Simulation summary

clean h-La$_2$O$_3$(0001) surface, B atom (in B2H6; bonded to 4 H, and to La of the surface) of reacted B2H6 (rearranged), θ = 0.83 nm⁻²
functional: PBEsol ΔSCF on r2SCAN+rVV10 geometries
remark: its lab check passed, but had no case like this; other products may be lower; a little less sure, as it converged slowly
core-level B 1s binding energy (from the vacuum level of the adsorbate-free surface, calibrated to one measured line): 193.09 eV